Simulation summary

Calculations on the B step (close-packed, with a triangular microfacet) on the (111) surface of NiSi2 (fluorite structure, unreconstructed, terrace ending in a whole Si-Ni-Si layer, one layer high, from the vicinal (110) surface with terraces 4.4 Å wide, second lowest-energy edge termination in PBEsol at midway chemical potentials, whose least coordinated atom is Ni with 4 neighbours, with 1 fewer Si atom per period than the crystal and its terraces would have) with RPBE on rescaled PBEsol geometries (remark: the same calculation in r2SCAN+rVV10 missed its lab check) yield a step formation energy per period (chemical potentials midway between the pure elements' limits) of 956 meV, a step formation energy per length (chemical potentials midway between the pure elements' limits) of 247.0 meV/Å, a step formation energy per period (Ni-rich, at pure Ni's chemical potential) of 722 meV and a step formation energy per period (Si-rich, at pure Si's chemical potential) of 1191 meV.